Calculated properties

## bare a-InGaZnO₄ surface, surface Ga atom (bonded to 3 O, and to W of the adsorbate; 1.8 Å below the adsorbate-free surface's top heavy atom) beside intact adsorbed W(CO)6, surface coverage 0.86 nm⁻²
r2SCAN ΔSCF on r2SCAN+rVV10 geometries results
remark: its lab check passed, but had no case like this; one small patch, and a learned potential made the glass; its calibration, in a metal, may not carry over; a bond of the surface opens
binding energy E_b of the gallium 2p3/2 level with respect to the vacuum level of the surface without adsorbates (calibrated to one measured line): 1123.01 eV